First-principles data

## CaMg6In6 (Immm, no. 71)
r²SCAN results
nearest neighbours (In–In): 2.95 Å
nearest neighbours (Mg–In): 2.99 Å
nearest neighbours (Ca–In): 3.40 Å

## ZrFe4B (P6/mmm, no. 191)
r²SCAN + SOC results
magnetic anisotropy constant: -0.36 MJ/m³
magnetic anisotropy energy: -0.041 meV per magnetic atom
spin magnetisation: 1.27 T

## CuMnPdO4 (Imma, no. 74)
r²SCAN+U results
electrons per atom (filled shells, Cu 3d): 9.7
band centre from the valence band top (filled shells, Cu 3d): -1.52 eV
electrons per atom (filled shells, Mn 3d): 4.9
band centre from the valence band top (filled shells, Mn 3d): -4.21 eV
electrons per atom (filled shells, Pd 4d): 8.0
band centre from the valence band top (filled shells, Pd 4d): -4.46 eV

## Heusler Ru2HfSn
r²SCAN results
permittivity at 633 nm (ε1): 22
permittivity at 633 nm (ε2): 23

## Sc2Ta (C2/m, no. 12)
r²SCAN results
absorption of a small sphere in water (400 to 700 nm): 13 μm²/μm³
absorption of a small sphere in water (700 to 1350 nm): 3.9 μm²/μm³

## SrPbU2O8 (R-3m)
r²SCAN shifted to the HSE06 gap results
onset of direct absorption at 1 per μm: 3.40 eV
calculated onset above band gap: 0.27 eV
onset of direct absorption at 10 per μm: 3.66 eV
direct absorption at 589 nm: 0.00 per μm
efficiency of an ideal solar cell 0.5 μm thick by direct absorption: 1.4 %

## ZrTi3Se6 (R-3)
r²SCAN results
net magnetic moment: 0.0 μB/atom

## Ca2HfTaAs4 (P2/m, no. 10)
r²SCAN results
elastic constant (C44): 70.8 GPa
elastic constant (C55): 71.0 GPa
elastic constant (C66): 59.0 GPa
elastic constant (C15): -24.5 GPa
elastic constant (C25): 24.9 GPa
elastic constant (C35): 0.2 GPa

## Ba5Ga5Sb (P-6m2)
r²SCAN results
states at the Fermi level per eV per atom of its element (Ba 5d): 0.30
states at the Fermi level per eV per atom of its element (Ga 4s): 0.020
states at the Fermi level per eV per atom of its element (Ga 4p): 0.14
states at the Fermi level per eV per atom of its element (Sb 5s): 0.004
states at the Fermi level per eV per atom of its element (Sb 5p): 0.023

## Zr12RhIn3 (P4/mmm, no. 123)
r²SCAN results
reflectance (450 nm): 53 %
reflectance (550 nm): 59 %
reflectance (633 nm): 61 %
reflectance (650 nm): 61 %

## Sr3In2Ga3 (Cmcm, no. 63)
r²SCAN results
absorption of a small sphere in water (400 to 700 nm): 13 μm²/μm³
absorption of a small sphere in water (700 to 1350 nm): 4.2 μm²/μm³

## Sc4RhZn2Al (R-3m, no. 166)
r²SCAN results
formation energy: -0.6 eV/atom

## Ba3Pd4P4 (Pmmm, no. 47)
r²SCAN results
states at the Fermi level per eV per atom of its element (Ba 5d): 0.22
states at the Fermi level per eV per atom of its element (Pd 4d): 0.17
states at the Fermi level per eV per atom of its element (P 3p): 0.38

## YPt2CuGa (I-4m2, no. 119)
r²SCAN results
states at Fermi level with spin-orbit coupling: 0.41 per eV per atom

## AgCuZnGeTe4 (I-4)
r²SCAN+rVV10 results
states at the Fermi level per eV per atom of its element (Te 5p): 0.054

## Sc4AgAl3 (Pmmm, no. 47)
r²SCAN results
formation energy: -0.4 eV/atom

## AuSn2Se (R-3m)
r²SCAN+rVV10 results
volume: 24 Å³/atom

## Hf(P2S6)2 (I41/a, no. 88)
r²SCAN results
gap slope with pressure: 0.0 meV/GPa
calculated gap slope with log volume: 0.00 eV
calculated least direct gap slope with log volume: -0.46 eV
hydrostatic bulk modulus: 23.7 GPa

## AgRhS2 (P21/m, no. 11)
r²SCAN results
mean Bader basin volume (Ag): 24.6 Å³
mean Bader basin volume (Rh): 13.9 Å³
mean Bader basin volume (S): 19.4 Å³

## TiPd3Au4 (Immm, no. 71)
r²SCAN results
reflectance (450 nm): 63 %
reflectance (550 nm): 69 %
reflectance (633 nm): 68 %
reflectance (650 nm): 68 %

## Zr5RuRh2 (Pbam, no. 55)
r²SCAN results
formation energy: -0.5 eV/atom

## Li2ErYSe4 (P2/m, no. 10)
HSE06 results
remark: 4f levels left out
calculated band gap: 2.4 eV

## Sc3Mn3Al7Si5 (P63/mmc, no. 194)
r²SCAN results
resistivity times mean free path along worst axis: 91.6 ×10⁻¹⁶ Ω m²

## C7H10NO6P (P-1)
r²SCAN + SOC results
valence spin splitting: 0.00 meV
valence spin splitting coefficient α: 0.00 eV Å
conduction spin splitting: 0.00 meV
conduction spin splitting coefficient α: 0.00 eV Å

## HfFe2Si2 (Pbcm, no. 57)
r²SCAN results
remark: metallic, and in good metals electrons carry most of the heat
bulk over shear modulus: 1.65
longitudinal sound speed: 5.95 km/s
transverse sound speed: 3.45 km/s
mean sound speed: 3.82 km/s
Debye temperature: 482 K
minimum lattice thermal conductivity: 1.3 W/(m K)

## CaIn2Te4 (I-4, no. 82)
HSE06 results
calculated band gap: 2.2 eV

## Ti2WIn (P4/mmm, no. 123)
r²SCAN results
colour CIELAB (L*): 78
colour CIELAB (a*): -3
colour CIELAB (b*): 2
colour CIELAB (C*): 3

## CrSiF6 (P-1, no. 2)
r²SCAN+U results
field gradient Vzz (Cr): -8.63 ×10²¹ V/m²
field gradient's asymmetry (Cr): 0.02
quadrupole coupling size (Cr): 31.3 MHz
highest NQR line (Cr): 15.7 MHz
field gradient Vzz (Si): -2.85 ×10²¹ V/m²
field gradient's asymmetry (Si): 0.06

## Ta3Nb2Al (Cmmm)
r²SCAN results
mean Bader basin volume (Ta): 19.0 Å³
mean Bader basin volume (Nb): 16.9 Å³
mean Bader basin volume (Al): 14.8 Å³

## TiNbFeCo (F-43m, no. 216)
r²SCAN results
reflectance (450 nm): 52 %
reflectance (550 nm): 54 %
reflectance (633 nm): 54 %
reflectance (650 nm): 53 %

## PbNi2GeO6 (R3, no. 146)
r²SCAN+U results
hole mass (in the ab plane): 6.6 m_e
hole mass (along c): 11 m_e

## La4SnPTe2 (P2/m)
r²SCAN+rVV10 results
absorption of a small sphere in water (400 to 700 nm): 13 μm²/μm³
absorption of a small sphere in water (700 to 1350 nm): 6.7 μm²/μm³